r2SCAN+D4 run on ZnC5PO3NH6Cl2 in P21/c finished: lattice energy = 439.0 kJ/mol